Sc2S3 (R-3), at 1.5 GPa by DD-RSH-CAM => theoretical band gap 2.8 eV; vs expt.: Sc2S3 (Fddd) at ambient pressure: band gap 2.78 eV
CaMg7O8 (P3m1, #156) by GW (G₀W₀@HSE06) => theoretical band gap 6.2 eV
CsAgF6 (R-3m, #166), 1.5 GPa by TASK => theoretical band gap 2.0 eV
Cu2ZnGeTe3S (Cm, #8), +3.6% strain applied along the [010] axis by r²SCAN+rVV10 => theoretical band gap 0.0 eV
RbMgAsCl6 (P312, #149) by sX-LDA => theoretical band gap 4.1 eV
Cu2ZnGeTe4 (I-4), +0.5% biaxial strain in the (110) plane by HSE06 => theoretical band gap 0.7 eV
Ga2BP3 (P3m1, #156), biaxial ε_∥ = -2.25%, (0001) plane by HSE06 => theoretical band gap 1.3 eV
AlSiTe3 (P-31m), on the lattice of InSiTe3 by HISS+SOC => theoretical band gap 1.8 eV
Nb4Ni (Fmmm, #69) by AM05 => theoretical band gap 0.0 eV
Ti3Sn2S5Se5 (P3m1, #156) by r²SCAN+rVV10 => theoretical band gap 0.0 eV
Tl3Ga3SeS2Te3 (P1) by revPBE0 => theoretical band gap 1.4 eV
Si3Ge2C (Imm2, #44) by HSE06 => theoretical band gap 0.0 eV
CaPb2MoO6 (C2/m) by HSE06 => theoretical band gap 2.3 eV
ordered Zr3Mo0.5W1.5 (Amm2, #38) by HISS => theoretical band gap 0.0 eV
CsRbGeBr4 (I4mm, #107) by LDA (VWN) => theoretical band gap 1.2 eV
VPd3Au2 (Cmmm, #65), fixed TiPd3Au2 cell by optB86b-vdW => theoretical band gap 0.0 eV